Calculated properties

* gas-phase reaction CrCp2 + H2O → CrCp(OH) + CpH: transition-state theory on CCSD(T)//PBE0-D3(BJ) (remark: not checked against measurements; a ground state's spin is unsure; the program warned about an electronic state; the products need a change of spin; the barrier from the reactants' complex may be much higher) log10 of the rate per molecule in s⁻¹ under 100 Pa of the co-reactant (200 °C) -14.0, log10 of the rate per molecule in s⁻¹ under 100 Pa of the co-reactant (300 °C) -11.1, log10 of the rate per molecule in s⁻¹ under 100 Pa of the co-reactant (400 °C) -9.0
* gas-phase reaction AlMeCl2 + NH3 → AlCl2(NH2) + CH4: transition-state theory on ωB97M-V//PBE0-D3(BJ) (remark: not checked against measurements; the barrier from the reactants' complex may be much higher) log10 of the rate per molecule in s⁻¹ under 100 Pa of the co-reactant (200 °C) -0.3, log10 of the rate per molecule in s⁻¹ under 100 Pa of the co-reactant (300 °C) 0.1, log10 of the rate per molecule in s⁻¹ under 100 Pa of the co-reactant (400 °C) 0.4
* gas-phase reaction NiI2 + H2 → NiHI + HI: transition-state theory on CCSD(T)//PBE0-D3(BJ) (remark: not checked against measurements; the saddle lies below the separated products; the program warned about an electronic state; a large T1 diagnostic; oxidative addition wasn't searched) log10 of the rate per molecule in s⁻¹ under 100 Pa of the co-reactant (200 °C) -8.3, log10 of the rate per molecule in s⁻¹ under 100 Pa of the co-reactant (300 °C) -5.6, log10 of the rate per molecule in s⁻¹ under 100 Pa of the co-reactant (400 °C) -3.8
* the gas-phase reaction Fe(iPr-amd)2 + NH3 → Fe(NH2)(iPr-amd) + HiPr-amd, iPr-amd: N,N'-diisopropylacetamidinato: transition-state theory on ωB97M(2)//PBE0-D3(BJ) (remark: not checked against measurements; the saddle lies below the separated products; the reactants first form a complex; the barrier from the reactants' complex may be much higher) log10 of the rate per molecule in s⁻¹ under 100 Pa of the co-reactant (200 °C) 0.6, log10 of the rate per molecule in s⁻¹ under 100 Pa of the co-reactant (300 °C) 2.4, log10 of the rate per molecule in s⁻¹ under 100 Pa of the co-reactant (400 °C) 2.5